Computed values

low-density a-InGaZnO₄ (ρ = 5.24 g/cm³), O atom (bonded to 2 Ga and 1 Zn; 2.64 Å from the defect) at interstitial H (charge -1; as a hydroxyl; nearest metals Zn at 2.5 Å, Ga at 2.7 Å, In at 2.9 Å, Ga at 3.3 Å and Ga at 3.6 Å); r2SCAN (remark: not checked against measurements; a learned potential made the glass; metals trap two of the electrons, and in HSE06 such forms are almost never as stable as charge +1; includes a lasting rearrangement of the glass; without the cell's charged background, about 0.2 eV higher per unit of positive charge; with the core hole its sign may differ); initial-state contribution to the O 1s binding energy shift from the average over O atoms in the defect-free film: -0.01 eV; ΔEB(O 1s, initial state) with respect to the same site in the defect-free cell: -0.06 eV